Simulation summary

At the r²SCAN level, trigonal ordered Hf0.5Ti0.5As0.5P0.5 in P-3m1 shows a states at the Fermi level of 0.29 per eV per atom.